Ag2Cu7 (space group R-3), (11-20) facet, 6.8 Å film by r2SCAN (remark: doubtful: the k-mesh, or the interpolation on it, may be too coarse) → work function Φ 4.45 eV
V5Si (space group Cmmm), (010) facet, 6.1 Å film by r2SCAN → surface energy 3.16 J/m2